formula & case & theory & remark & Al 2p3/2 binding energy (referenced to the vacuum level of the adsorbate-free surface, calibrated to one measured line) [eV] \\
\hline
amorphous Al2O3 with 7.2 OH per nm² & surface Al atom (bonded to 5 O, and to N of the adsorbate; 1.9 Å below the adsorbate-free surface's top heavy atom) beside intact adsorbed MeNH2, coverage 0.90 per nm² & HSE06 ΔSCF on r2SCAN+rVV10 geometries & one small patch, and a learned potential made the glass; the surface is metastable, as it has a lower form; its calibration, in a metal, may not carry over & 79.71 \\